| crystal | system | theory | effective coordination number of Nd | mean bond length of Nd [Å] | effective coordination number of Zr | mean bond length of Zr [Å] | effective coordination number of O | mean bond length of O [Å] |
|---|---|---|---|---|---|---|---|---|
| polar orthorhombic (Pca21) ZrO2 with Nd on 6.25% of the cation sites and compensating vacancies on 1.56% of the O sites | (111) film at +2% biaxial strain, one quasi-random Zr30Nd2O63 cell | r2SCAN+rVV10 | 6.6 | 2.368 | 6.5 | 2.150 | 3.3 | 2.157 |